When Nb6Ta4MoTi (space group #44) is calculated with DFT (PBEsol), the density of states within about 0.4 eV of the Fermi level is 1.311 states/eV per atom and the energy of mixing from Nb6Mo5Ti and Nb6Ta5Ti in the Immm structure is -0.019 meV/atom.
We ran DFT (PBEsol) on InGa2B2Sb5 (space group #8) and found that its density of states within about 0.4 eV of the Fermi level is 0.145 states/eV per atom.
When the Zr_{Hf} defect in HfNi6Sb (space group #123) (1 in 4) is calculated with r2SCAN+rVV10+SOC, the density of states within about 0.4 eV of the Fermi level is 0.535 states/eV per atom.
We ran r2SCAN meta-GGA on the V_{Ta}⁰ defect in TaRuSi (space group #62) (24-atom cell) and found that its density of states within about 0.4 eV of the Fermi level is 0.576 states/eV per atom.